First-principles data

With DFT (r2SCAN), we obtain for CaNi<sub>2</sub>Zn<sub>3</sub> [P6/mmm] an energy given off on taking up N2 of 2.95 eV per molecule and a mass that the first step takes up as N2 of 1.6 %.
With DFT (r2SCAN), we obtain for Sr4Zn3Si [Pmm2] an energy given off on taking up N2 of 4.24 eV per molecule and a mass that the first step takes up as N2 of 4.9 %.
Calculations on Mg<sub>15</sub>Si [P-6m2] with DFT (r2SCAN) yield an energy given off on taking up N2 of 4.87 eV per molecule and a mass that the first step takes up as N2 of 7.1 %.